Relaxed structures from a DFT study of Be on Si's site at the Si core of the basal 30° Shockley partial in SiC (P63mc)

They can include metastable forms and reference structures, such as a clean host or a free molecule. Learned potentials proposed many of the starting structures, and made any amorphous part.

The defect in the dipole's cell (BeC448Si447, charge +1, net moment 1 μB), relaxed in r2SCAN:
896
Lattice="19.1785 -20.1684 -0.681 18.2296 20.1684 0.7312 0 0 12.3107" pbc="T T T"
C 20.729 -0.31 0.039
C 26.065 -0.264 0.029
Si 17.152 0.312 0.046
C 15.402 -0.33 0.097
Si 11.87 0.265 0.051
C 17.267 -17.957 0.175
Si 20.834 -17.333 0.185
C 20.886 -15.443 0.241
Si 19.107 -4.728 0.237
C 19.06 -2.832 0.17
C 24.45 -2.793 0.207
Si 15.495 -2.219 0.2
Si 20.825 -2.199 0.152
Si 26.236 -2.162 0.25
C 15.551 -15.433 0.274
Si 19.113 -14.808 0.251
C 19.14 -12.913 0.286
C 24.501 -12.928 0.311
Si 15.586 -12.286 0.32
Si 20.925 -12.29 0.288
C 15.592 -10.403 0.324
C 20.932 -10.398 0.302
Si 17.369 -9.771 0.301
Si 22.714 -9.765 0.324
C 17.362 -7.878 0.287
C 22.706 -7.862 0.321
Si 15.582 -7.26 0.301
Si 20.919 -7.244 0.288
C 15.564 -5.375 0.276
C 20.9 -5.352 0.251
Si 13.783 -4.755 0.315
Si 24.477 -4.699 0.289
C 13.745 -2.862 0.28
Si 10.25 -2.318 0.339
C 13.805 -12.903 0.36
C 10.257 -10.393 0.429
C 26.288 -10.405 0.383
Si 12.036 -9.774 0.376
Si 28.07 -9.772 0.448
C 12.033 -7.893 0.358
Si 10.252 -7.285 0.419
Si 26.284 -7.219 0.393
C 10.249 -5.414 0.423
C 26.28 -5.306 0.364
C 28.066 -7.858 0.471
Si 8.478 -4.784 0.496
Si 29.887 -4.698 0.532
C 8.486 -2.906 0.535
C 31.666 -5.347 0.583
C 29.921 -2.794 0.579
Si 4.996 -2.221 0.646
Si 8.666 0.247 0.591
C 3.216 -2.844 0.659
Si 31.737 -2.191 0.665
C 5.07 -0.328 0.744
C 31.849 -0.293 0.795
Si 3.322 0.312 0.77
Si 35.414 0.322 0.817
Si 30.117 0.37 0.895
C 3.422 2.202 0.866
Si 7.05 2.786 0.935
Si 33.742 2.848 0.944
C 8.847 2.114 0.989
C 30.211 2.252 1.005
C 7.09 4.684 0.993
Si 5.303 5.337 0.96
Si 7.112 7.857 1.038
Si 10.699 5.295 1.122
Si 32.02 5.379 1.061
C 10.69 7.211 1.123
Si 28.481 2.927 1.199
C 28.482 4.796 1.164
C 26.708 7.293 1.24
Si 12.473 7.852 1.205
Si 28.485 7.904 1.175
C 12.464 9.753 1.213
Si 24.925 10.4 1.231
C 24.928 12.28 1.225
Si 12.469 12.923 1.24
C 12.499 4.683 1.261
C 23.183 4.754 1.338
Si 16.078 5.35 1.333
Si 26.709 5.417 1.26
C 16.053 7.246 1.286
C 21.384 7.266 1.317
Si 17.828 7.877 1.308
Si 23.153 7.899 1.293
C 17.817 9.766 1.293
C 23.149 9.777 1.269
Si 14.247 10.39 1.259
Si 19.595 10.4 1.294
C 14.25 12.293 1.276
C 19.601 12.294 1.299
Si 17.825 12.916 1.305
Si 23.157 12.91 1.27
C 17.848 14.806 1.332
C 23.172 14.792 1.299
Si 16.077 15.438 1.327
Si 21.408 15.432 1.333
C 14.344 2.189 1.43
C 19.712 2.216 1.447
C 25.001 2.261 1.35
Si 12.526 2.785 1.358
Si 17.921 2.837 1.44
Si 23.227 2.869 1.4
C 17.868 4.726 1.368
Si 21.404 5.375 1.355
C 16.124 17.335 1.382
Si 17.917 17.964 1.404
C 17.993 19.859 1.481
C 18.07 -0.321 1.59
C 23.394 -0.29 1.568
Si 14.456 0.298 1.608
Si 19.818 0.321 1.558
Si 25.143 0.378 1.564
C 19.928 -17.959 1.709
Si 18.166 -17.328 1.725
C 16.399 -2.846 1.739
C 21.742 -2.819 1.71
Si 18.155 -2.21 1.697
Si 23.515 -2.179 1.717
C 12.666 -0.352 1.699
C 18.214 -15.439 1.783
Si 16.447 -14.803 1.814
Si 21.792 -14.816 1.791
C 16.47 -12.912 1.849
C 21.818 -12.917 1.824
Si 18.252 -12.289 1.83
Si 23.606 -12.296 1.848
C 18.26 -10.401 1.838
Si 20.039 -9.768 1.838
C 14.694 -7.881 1.849
C 20.031 -7.871 1.828
Si 18.248 -7.252 1.82
C 18.228 -5.364 1.786
C 23.584 -5.335 1.826
Si 16.443 -4.739 1.797
Si 21.786 -4.717 1.784
C 27.191 -2.738 1.839
Si 12.83 -2.234 1.811
Si 12.922 -12.275 1.911
C 12.926 -10.399 1.906
C 23.609 -10.398 1.868
Si 14.702 -9.771 1.866
Si 25.393 -9.764 1.913
C 25.387 -7.851 1.921
Si 12.913 -7.265 1.885
Si 23.598 -7.233 1.864
C 12.895 -5.379 1.87
Si 11.114 -4.758 1.945
Si 27.184 -4.663 1.913
Si 9.364 -9.774 1.977
C 9.362 -7.899 1.963
Si 7.588 -7.275 2.023
Si 28.964 -7.227 2.027
C 7.597 -5.401 2.045
C 28.97 -5.319 2.039
C 11.068 -2.832 1.952
Si 5.837 -4.749 2.103
Si 32.576 -4.721 2.144
Si 7.664 -2.259 2.116
Si 29.008 -2.121 2.108
C 5.874 -2.856 2.16
C 32.619 -2.821 2.201
Si 2.344 -2.209 2.208
Si 34.422 -2.201 2.246
C 7.825 -0.367 2.194
C 2.414 -0.314 2.285
C 34.504 -0.305 2.34
C 29.13 -0.249 2.318
Si 0.661 0.319 2.303
Si 6.024 0.287 2.273
Si 32.748 0.333 2.364
C 6.124 2.174 2.441
Si 4.343 2.819 2.423
C 32.844 2.221 2.475
Si 31.1 2.872 2.547
C 4.393 4.712 2.482
Si 9.781 2.726 2.62
C 9.792 4.644 2.625
C 31.125 4.755 2.605
Si 8.001 5.307 2.557
C 8.008 7.22 2.583
Be 27.6 0.569 2.737
C 27.6 2.326 2.71
Si 29.366 5.412 2.692
C 29.374 7.289 2.703
Si 9.793 7.847 2.651
C 9.787 9.754 2.677
Si 11.569 10.391 2.742
C 25.821 4.793 2.815
Si 13.396 5.328 2.802
C 13.376 7.231 2.76
C 24.042 7.284 2.83
Si 15.154 7.866 2.812
Si 25.816 7.905 2.784
C 15.143 9.76 2.805
C 20.485 9.772 2.833
C 25.815 9.777 2.762
Si 16.924 10.395 2.829
Si 22.261 10.404 2.813
C 11.567 12.301 2.765
C 16.929 12.293 2.839
C 22.266 12.291 2.812
Si 15.15 12.916 2.824
Si 20.493 12.916 2.838
C 11.609 2.135 2.9
Si 25.872 2.915 2.852
C 15.193 4.713 2.873
C 20.53 4.736 2.907
Si 18.746 5.362 2.899
Si 24.053 5.401 2.86
C 18.722 7.256 2.855
Si 20.493 7.887 2.852
C 15.172 14.81 2.851
C 20.513 14.802 2.866
Si 18.746 15.436 2.88
C 18.789 17.331 2.934
C 17.042 2.206 2.988
C 22.362 2.23 2.956
Si 15.242 2.824 2.958
Si 20.58 2.849 2.972
C 15.41 -0.334 3.141
C 20.719 -0.311 3.117
C 26.069 -0.241 3.101
Si 17.156 0.311 3.102
Si 22.467 0.336 3.082
C 19.057 -2.833 3.25
Si 20.822 -2.2 3.229
C 17.266 -17.956 3.252
Si 20.835 -17.333 3.261
C 20.886 -15.443 3.318
Si 19.114 -14.808 3.328
C 20.899 -5.353 3.329
Si 19.107 -4.729 3.315
C 13.746 -2.867 3.337
C 24.449 -2.794 3.285
Si 15.495 -2.222 3.265
Si 26.232 -2.097 3.308
Si 11.795 0.255 3.3
C 15.551 -15.433 3.351
C 13.805 -12.902 3.438
C 19.14 -12.913 3.363
C 24.499 -12.925 3.389
Si 15.586 -12.285 3.396
Si 20.926 -12.29 3.365
C 15.592 -10.403 3.398
C 20.932 -10.398 3.379
Si 17.369 -9.771 3.378
Si 22.714 -9.765 3.401
C 12.033 -7.893 3.435
C 17.363 -7.879 3.363
C 22.706 -7.863 3.398
Si 15.583 -7.26 3.378
Si 20.919 -7.245 3.366
C 15.565 -5.375 3.35
C 26.279 -5.307 3.441
Si 13.784 -4.758 3.387
Si 24.478 -4.693 3.366
C 10.256 -10.391 3.507
C 26.287 -10.405 3.461
Si 12.036 -9.773 3.452
Si 28.07 -9.771 3.525
C 28.066 -7.857 3.549
Si 10.253 -7.286 3.487
Si 26.283 -7.218 3.47
C 10.248 -5.416 3.493
Si 8.476 -4.79 3.585
Si 29.884 -4.692 3.604
C 8.474 -2.917 3.646
Si 10.23 -2.316 3.599
C 31.663 -5.344 3.66
C 3.217 -2.844 3.73
C 29.915 -2.784 3.654
Si 4.997 -2.221 3.715
Si 31.729 -2.184 3.741
C 5.079 -0.327 3.788
Si 3.326 0.312 3.826
Si 8.594 0.262 3.84
C 31.815 -0.287 3.879
Si 35.413 0.322 3.893
Si 30.051 0.374 3.888
C 3.425 2.201 3.941
Si 7.036 2.802 4.02
Si 33.74 2.849 4.019
Si 5.299 5.342 4.038
C 8.812 2.138 4.085
C 30.199 2.25 4.082
C 7.082 4.694 4.072
Si 32.019 5.38 4.137
Si 7.111 7.857 4.116
C 10.22 -0.507 4.162
Si 28.468 2.929 4.191
C 28.48 4.801 4.25
Si 10.701 5.295 4.196
C 10.691 7.211 4.199
C 12.505 4.688 4.332
Si 26.708 5.419 4.327
C 26.708 7.296 4.318
Si 12.473 7.851 4.283
Si 28.485 7.906 4.253
C 12.464 9.753 4.291
C 23.149 9.778 4.348
Si 14.247 10.39 4.337
Si 24.925 10.402 4.308
C 24.928 12.282 4.301
Si 12.468 12.925 4.317
Si 23.157 12.91 4.346
C 24.994 2.265 4.421
Si 12.539 2.795 4.43
C 17.867 4.725 4.446
C 23.181 4.757 4.416
Si 16.077 5.348 4.411
Si 21.403 5.377 4.432
C 16.052 7.245 4.364
C 21.384 7.267 4.395
Si 17.827 7.877 4.386
Si 23.152 7.9 4.369
C 17.817 9.766 4.371
Si 19.595 10.4 4.372
C 14.249 12.294 4.354
C 19.601 12.293 4.377
Si 17.825 12.916 4.382
C 17.848 14.806 4.41
C 23.172 14.793 4.372
Si 16.077 15.439 4.404
Si 21.408 15.432 4.408
Si 25.108 0.376 4.539
C 14.361 2.191 4.502
C 19.709 2.215 4.525
Si 17.918 2.836 4.518
Si 23.222 2.872 4.472
C 16.124 17.335 4.458
Si 17.917 17.964 4.481
C 23.37 -0.291 4.647
Si 19.806 0.32 4.636
C 17.992 19.859 4.559
C 18.051 -0.32 4.67
Si 14.541 0.297 4.671
C 19.93 -17.96 4.786
Si 18.167 -17.329 4.801
C 16.388 -2.842 4.818
C 21.738 -2.821 4.788
Si 18.148 -2.209 4.775
Si 23.508 -2.181 4.783
C 12.851 -0.367 4.756
C 18.214 -15.44 4.86
Si 16.447 -14.803 4.89
Si 21.789 -14.812 4.869
C 16.47 -12.911 4.927
C 21.816 -12.914 4.902
Si 18.252 -12.289 4.907
Si 23.606 -12.296 4.926
C 18.259 -10.401 4.916
C 23.609 -10.398 4.947
Si 14.707 -9.776 4.943
Si 20.038 -9.768 4.916
C 14.706 -7.893 4.926
C 20.03 -7.871 4.906
Si 18.246 -7.252 4.897
Si 23.597 -7.234 4.941
C 12.929 -5.418 4.947
C 18.224 -5.363 4.864
C 23.583 -5.337 4.903
Si 16.438 -4.737 4.876
Si 21.784 -4.719 4.861
C 27.191 -2.735 4.915
Si 12.876 -2.261 4.885
Si 12.924 -12.272 4.988
C 12.928 -10.396 4.983
Si 25.393 -9.764 4.991
C 9.365 -7.891 5.042
C 25.387 -7.851 4.999
Si 12.93 -7.285 4.962
Si 11.154 -4.837 5.02
Si 27.183 -4.665 4.984
C 11.169 -3.008 5.022
Si 9.365 -9.77 5.055
Si 7.587 -7.277 5.103
Si 28.964 -7.228 5.103
C 7.589 -5.405 5.126
C 28.97 -5.318 5.115
Si 5.827 -4.755 5.182
Si 32.577 -4.721 5.218
C 5.842 -2.869 5.239
Si 7.601 -2.251 5.198
Si 29.011 -2.162 5.188
C 32.622 -2.822 5.274
Si 2.351 -2.209 5.285
Si 34.424 -2.2 5.32
C 7.614 -0.358 5.294
C 2.432 -0.313 5.361
C 29.15 -0.259 5.442
C 34.505 -0.304 5.412
Si 0.67 0.318 5.379
Si 5.927 0.303 5.364
Si 32.75 0.335 5.426
C 6.099 2.188 5.521
C 32.842 2.222 5.55
Si 4.332 2.831 5.503
Si 31.097 2.871 5.611
C 4.387 4.72 5.56
Si 8.003 5.308 5.634
Si 9.8 2.739 5.687
C 9.798 4.652 5.702
C 31.125 4.754 5.681
C 8.008 7.221 5.66
Si 9.793 7.846 5.729
C 27.591 2.361 5.786
Si 29.371 5.421 5.76
C 13.375 7.229 5.839
C 29.376 7.294 5.781
C 9.787 9.754 5.754
C 25.816 9.78 5.84
Si 11.569 10.391 5.819
C 11.567 12.301 5.842
C 10.245 -0.515 5.901
Si 25.826 2.934 5.922
C 25.823 4.797 5.893
Si 13.394 5.325 5.883
Si 24.048 5.404 5.936
C 18.722 7.256 5.933
C 24.042 7.285 5.907
Si 15.154 7.865 5.89
Si 20.493 7.887 5.93
Si 25.816 7.908 5.861
C 15.142 9.76 5.883
C 20.485 9.772 5.91
Si 16.924 10.395 5.906
Si 22.261 10.405 5.891
C 16.929 12.292 5.916
C 22.267 12.293 5.89
Si 15.15 12.916 5.901
Si 20.494 12.916 5.915
C 15.172 14.81 5.928
C 20.515 14.803 5.943
Si 27.6 0.552 5.97
C 11.64 2.154 5.96
C 22.361 2.231 6.034
Si 15.238 2.823 6.039
Si 20.578 2.849 6.049
C 15.192 4.713 5.954
C 20.529 4.737 5.984
Si 18.746 5.362 5.976
Si 18.747 15.437 5.957
C 18.793 17.332 6.011
C 25.989 -0.28 6.149
C 17.04 2.206 6.07
C 20.714 -0.312 6.195
Si 11.87 0.265 6.206
Si 17.152 0.312 6.201
Si 22.457 0.338 6.153
C 17.266 -17.957 6.329
Si 20.833 -17.333 6.34
C 19.056 -2.834 6.326
Si 20.82 -2.201 6.305
C 15.402 -0.33 6.252
C 15.551 -15.434 6.428
C 20.885 -15.443 6.396
Si 19.113 -14.808 6.406
C 19.14 -12.913 6.441
Si 20.925 -12.29 6.443
C 17.362 -7.878 6.442
Si 20.918 -7.245 6.443
C 15.564 -5.375 6.431
C 20.898 -5.354 6.406
Si 19.106 -4.729 6.392
Si 24.473 -4.702 6.442
C 13.745 -2.862 6.435
C 24.438 -2.799 6.361
Si 15.495 -2.219 6.356
Si 26.217 -2.16 6.384
C 13.805 -12.902 6.516
C 24.501 -12.928 6.467
Si 15.586 -12.286 6.475
C 15.592 -10.403 6.479
C 20.931 -10.398 6.457
C 26.288 -10.405 6.538
Si 12.037 -9.773 6.531
Si 17.369 -9.771 6.457
Si 22.713 -9.765 6.479
C 12.033 -7.892 6.513
C 22.706 -7.863 6.476
Si 15.583 -7.26 6.456
Si 26.283 -7.219 6.547
C 26.279 -5.304 6.518
Si 13.783 -4.755 6.47
Si 10.25 -2.318 6.494
C 10.257 -10.392 6.585
Si 28.07 -9.772 6.602
C 28.066 -7.857 6.626
Si 10.253 -7.285 6.574
C 10.249 -5.414 6.578
C 31.668 -5.347 6.737
Si 8.478 -4.784 6.651
Si 29.89 -4.703 6.681
C 8.486 -2.906 6.69
C 29.929 -2.797 6.73
Si 8.666 0.247 6.746
C 3.216 -2.844 6.814
Si 4.996 -2.222 6.801
Si 31.746 -2.194 6.817
C 5.07 -0.328 6.899
Si 3.321 0.312 6.924
C 31.861 -0.296 6.954
Si 35.413 0.322 6.967
Si 30.141 0.365 7.001
C 3.422 2.202 7.021
C 8.847 2.114 7.144
Si 7.05 2.786 7.09
Si 33.741 2.848 7.094
C 7.09 4.684 7.148
Si 5.303 5.337 7.115
C 30.205 2.248 7.158
Si 32.02 5.38 7.213
Si 7.112 7.857 7.194
Si 28.493 2.971 7.292
C 28.486 4.818 7.321
Si 10.699 5.295 7.277
C 10.691 7.211 7.278
Si 28.487 7.907 7.33
C 12.499 4.683 7.416
Si 26.707 5.425 7.406
C 16.053 7.246 7.441
C 26.708 7.297 7.395
Si 12.473 7.852 7.361
Si 23.152 7.9 7.447
C 12.464 9.754 7.368
C 17.817 9.766 7.449
C 23.149 9.777 7.425
Si 14.248 10.389 7.415
Si 19.595 10.4 7.45
Si 24.925 10.401 7.387
C 14.251 12.292 7.431
C 24.928 12.281 7.38
Si 12.47 12.922 7.395
Si 23.157 12.91 7.426
C 24.997 2.26 7.502
Si 12.526 2.785 7.514
C 17.868 4.726 7.523
C 23.183 4.755 7.494
Si 16.078 5.35 7.489
Si 21.402 5.376 7.51
C 21.384 7.266 7.472
Si 17.828 7.877 7.464
C 19.601 12.294 7.454
Si 17.825 12.916 7.46
C 17.848 14.806 7.486
C 23.172 14.792 7.454
Si 16.077 15.438 7.481
Si 21.408 15.432 7.488
C 16.124 17.336 7.535
Si 25.072 0.374 7.649
C 14.344 2.189 7.586
C 19.712 2.216 7.604
Si 17.92 2.838 7.596
Si 23.216 2.872 7.551
Si 17.917 17.964 7.558
C 17.993 19.859 7.633
C 18.069 -0.322 7.749
C 23.361 -0.298 7.726
Si 19.814 0.322 7.716
Si 14.456 0.298 7.764
C 19.927 -17.96 7.863
Si 18.166 -17.328 7.879
C 18.213 -15.44 7.938
Si 21.792 -14.816 7.946
C 18.227 -5.364 7.942
Si 21.782 -4.72 7.94
C 16.398 -2.846 7.895
C 21.736 -2.822 7.866
Si 18.154 -2.21 7.853
Si 23.504 -2.189 7.866
C 12.667 -0.352 7.854
Si 16.447 -14.803 7.968
C 16.47 -12.912 8.004
C 21.818 -12.917 7.98
Si 18.252 -12.289 7.985
Si 23.606 -12.296 8.003
C 18.259 -10.401 7.994
C 23.609 -10.398 8.024
Si 14.702 -9.77 8.021
Si 20.039 -9.768 7.994
C 14.694 -7.881 8.004
C 20.031 -7.871 7.984
Si 12.913 -7.265 8.04
Si 18.248 -7.252 7.975
Si 23.597 -7.235 8.02
C 12.895 -5.379 8.025
C 23.582 -5.336 7.983
Si 16.442 -4.739 7.953
C 27.2 -2.732 7.99
Si 12.83 -2.234 7.967
Si 12.924 -12.274 8.067
C 12.926 -10.398 8.061
Si 9.364 -9.774 8.133
Si 25.393 -9.765 8.068
C 9.362 -7.899 8.119
C 25.387 -7.851 8.076
Si 11.114 -4.758 8.101
Si 27.187 -4.672 8.063
C 11.068 -2.832 8.108
Si 7.588 -7.275 8.179
Si 28.965 -7.231 8.181
C 7.597 -5.4 8.201
C 28.973 -5.32 8.193
Si 5.837 -4.749 8.259
Si 32.579 -4.725 8.298
C 5.874 -2.856 8.315
Si 7.664 -2.259 8.271
Si 29.037 -2.179 8.265
C 7.825 -0.367 8.35
C 32.626 -2.824 8.355
Si 2.344 -2.209 8.363
Si 34.429 -2.202 8.4
C 2.413 -0.314 8.44
Si 6.023 0.287 8.429
C 29.232 -0.285 8.522
C 34.514 -0.306 8.494
Si 0.661 0.319 8.457
Si 32.766 0.333 8.516
Si 27.617 0.55 8.643
C 6.124 2.174 8.596
C 32.846 2.22 8.628
Si 4.343 2.819 8.579
C 4.393 4.712 8.637
Si 31.106 2.873 8.697
Si 8.001 5.307 8.712
C 8.008 7.22 8.738
Si 9.781 2.726 8.775
C 9.792 4.644 8.78
C 31.126 4.753 8.759
Si 29.372 5.419 8.848
Si 9.793 7.847 8.806
C 9.787 9.754 8.832
C 27.614 2.359 8.861
C 13.376 7.231 8.916
C 29.375 7.291 8.861
Si 25.817 7.906 8.94
C 25.815 9.777 8.918
Si 11.569 10.39 8.897
C 11.568 12.3 8.92
Si 25.841 2.933 9.004
C 15.193 4.713 9.029
C 25.828 4.794 8.968
Si 13.396 5.328 8.957
Si 24.05 5.403 9.015
C 18.722 7.256 9.011
C 24.044 7.283 8.985
Si 15.154 7.866 8.967
Si 20.493 7.887 9.008
C 15.143 9.76 8.961
C 20.485 9.771 8.988
Si 16.924 10.395 8.984
Si 22.261 10.404 8.969
C 16.929 12.292 8.994
C 22.266 12.291 8.967
Si 15.151 12.915 8.979
Si 20.493 12.916 8.993
C 15.174 14.809 9.006
C 20.513 14.802 9.021
Si 18.746 15.436 9.035
C 11.609 2.135 9.055
C 17.042 2.206 9.144
C 22.365 2.23 9.114
Si 15.241 2.824 9.114
Si 20.578 2.849 9.129
C 20.531 4.736 9.063
Si 18.746 5.362 9.055
C 18.789 17.331 9.088
C 26.068 -0.253 9.23
Si 22.463 0.339 9.244
C 15.41 -0.334 9.297
C 20.72 -0.312 9.279
Si 17.156 0.311 9.26
C 17.267 -17.957 9.408
Si 20.835 -17.333 9.416
C 19.058 -2.833 9.406
C 24.451 -2.791 9.437
Si 15.495 -2.222 9.421
Si 20.822 -2.201 9.387
C 15.551 -15.433 9.506
C 20.886 -15.443 9.474
Si 19.114 -14.809 9.483
C 19.14 -12.914 9.518
C 24.499 -12.925 9.544
Si 20.925 -12.29 9.52
C 20.932 -10.398 9.535
Si 17.369 -9.771 9.534
C 17.363 -7.879 9.519
Si 15.583 -7.261 9.534
Si 20.918 -7.245 9.522
C 15.565 -5.376 9.506
C 20.898 -5.353 9.485
Si 13.784 -4.758 9.543
Si 19.106 -4.729 9.471
Si 24.477 -4.699 9.52
C 13.746 -2.867 9.492
Si 26.236 -2.149 9.467
Si 11.795 0.255 9.455
C 13.806 -12.903 9.593
Si 15.586 -12.286 9.552
C 15.592 -10.403 9.554
C 26.288 -10.406 9.616
Si 12.036 -9.774 9.607
Si 22.714 -9.765 9.557
C 12.033 -7.893 9.59
C 22.706 -7.863 9.554
Si 10.252 -7.286 9.642
Si 26.284 -7.221 9.625
C 10.248 -5.416 9.649
C 26.281 -5.305 9.594
C 10.256 -10.392 9.663
Si 28.071 -9.772 9.681
C 28.067 -7.858 9.704
Si 8.476 -4.79 9.74
C 31.669 -5.349 9.816
Si 29.891 -4.709 9.763
C 8.474 -2.917 9.801
C 29.93 -2.802 9.812
Si 10.23 -2.316 9.754
C 3.216 -2.844 9.885
Si 4.997 -2.221 9.871
Si 31.748 -2.195 9.899
C 5.079 -0.327 9.943
C 31.857 -0.296 10.038
Si 3.325 0.311 9.982
Si 8.594 0.262 9.996
Si 35.418 0.322 10.05
Si 30.133 0.37 10.09
C 3.425 2.201 10.096
C 8.812 2.138 10.24
C 30.214 2.245 10.24
Si 7.035 2.801 10.175
Si 33.743 2.849 10.175
C 7.082 4.694 10.228
Si 5.299 5.341 10.194
C 10.22 -0.506 10.317
Si 32.021 5.38 10.294
Si 7.111 7.857 10.271
Si 28.5 2.939 10.383
C 28.483 4.796 10.403
Si 10.701 5.295 10.352
C 10.691 7.211 10.354
Si 12.473 7.851 10.438
Si 28.486 7.906 10.41
C 12.464 9.753 10.446
C 12.505 4.688 10.487
Si 26.709 5.418 10.489
C 16.053 7.245 10.519
C 26.709 7.292 10.473
Si 17.827 7.877 10.542
Si 23.154 7.899 10.526
C 17.817 9.766 10.526
C 23.149 9.777 10.503
Si 14.248 10.389 10.492
Si 19.595 10.4 10.528
Si 24.926 10.401 10.464
C 14.251 12.292 10.509
C 19.601 12.293 10.532
C 24.928 12.282 10.457
Si 12.471 12.92 10.473
Si 17.825 12.915 10.538
Si 23.157 12.91 10.501
C 23.172 14.793 10.527
C 25.008 2.267 10.578
Si 12.539 2.795 10.585
Si 23.221 2.873 10.631
C 17.867 4.725 10.602
C 23.185 4.755 10.571
Si 16.077 5.348 10.567
Si 21.404 5.376 10.589
C 21.385 7.266 10.55
C 17.849 14.806 10.565
Si 16.078 15.438 10.56
Si 21.408 15.432 10.563
C 16.125 17.335 10.615
Si 17.918 17.963 10.637
Si 25.123 0.392 10.732
C 14.36 2.191 10.658
C 19.71 2.215 10.682
Si 17.918 2.836 10.675
C 17.995 19.859 10.715
C 18.053 -0.32 10.827
C 23.399 -0.293 10.802
Si 14.54 0.297 10.827
Si 19.809 0.321 10.796
C 19.931 -17.961 10.941
C 21.745 -2.818 10.943
Si 18.148 -2.209 10.931
Si 23.517 -2.185 10.947
C 12.851 -0.367 10.912
Si 18.167 -17.329 10.958
C 18.214 -15.44 11.016
Si 16.448 -14.803 11.047
Si 21.789 -14.812 11.024
C 18.224 -5.363 11.02
Si 16.438 -4.737 11.031
Si 21.786 -4.718 11.017
C 16.388 -2.842 10.974
Si 12.876 -2.261 11.041
C 16.47 -12.911 11.082
C 21.816 -12.914 11.058
Si 12.923 -12.274 11.144
Si 18.252 -12.289 11.063
Si 23.606 -12.296 11.082
C 12.927 -10.398 11.139
C 18.259 -10.401 11.072
C 23.609 -10.398 11.102
Si 14.707 -9.776 11.099
Si 20.038 -9.768 11.071
Si 25.393 -9.764 11.146
C 14.705 -7.894 11.081
C 20.03 -7.871 11.062
Si 12.93 -7.286 11.118
Si 18.246 -7.252 11.053
Si 23.598 -7.234 11.097
C 12.928 -5.419 11.102
C 23.585 -5.334 11.059
Si 27.185 -4.674 11.143
C 27.195 -2.737 11.07
Si 9.365 -9.77 11.211
C 9.364 -7.892 11.197
C 25.388 -7.851 11.154
Si 11.154 -4.837 11.175
C 11.169 -3.008 11.177
Si 7.587 -7.277 11.258
Si 28.964 -7.231 11.26
C 7.589 -5.405 11.281
C 28.972 -5.321 11.272
Si 5.827 -4.755 11.337
Si 29.024 -2.181 11.343
Si 32.578 -4.724 11.378
C 5.841 -2.869 11.395
C 32.625 -2.825 11.435
Si 7.601 -2.251 11.353
Si 2.351 -2.209 11.441
C 7.614 -0.358 11.449
Si 34.427 -2.202 11.479
C 2.433 -0.313 11.517
Si 0.67 0.317 11.536
Si 5.927 0.303 11.52
C 29.176 -0.277 11.565
C 34.514 -0.306 11.572
Si 32.765 0.335 11.597
C 6.099 2.188 11.676
C 32.848 2.221 11.707
Si 4.332 2.831 11.659
C 4.387 4.72 11.716
Si 9.8 2.739 11.843
Si 31.106 2.873 11.784
C 31.127 4.754 11.836
Si 8.003 5.308 11.789
C 8.008 7.22 11.816
C 27.607 2.33 11.948
C 9.798 4.652 11.857
Si 29.37 5.413 11.929
C 29.375 7.288 11.936
Si 9.793 7.846 11.884
C 9.787 9.754 11.91
Si 27.642 0.533 12.014
C 25.829 4.788 12.049
Si 13.394 5.325 12.038
C 13.375 7.229 11.995
Si 15.154 7.865 12.046
Si 25.818 7.905 12.018
C 15.143 9.759 12.039
C 25.816 9.778 11.995
Si 11.569 10.39 11.975
Si 22.261 10.405 12.046
C 11.568 12.3 11.998
C 22.267 12.293 12.045
C 10.245 -0.515 12.057
C 11.639 2.154 12.115
Si 25.834 2.926 12.099
C 15.192 4.713 12.109
C 20.531 4.736 12.139
Si 18.747 5.362 12.132
Si 24.052 5.4 12.095
C 18.722 7.256 12.088
C 24.045 7.282 12.063
Si 20.493 7.887 12.086
C 20.486 9.772 12.066
Si 16.924 10.394 12.062
C 16.929 12.292 12.072
Si 15.15 12.915 12.057
Si 20.494 12.916 12.071
C 15.173 14.809 12.084
C 20.515 14.803 12.099
Si 18.747 15.437 12.113
C 17.04 2.206 12.226
C 22.368 2.23 12.19
Si 15.238 2.823 12.194
Si 20.582 2.848 12.205
C 18.793 17.332 12.167
Si 22.48 0.339 12.322
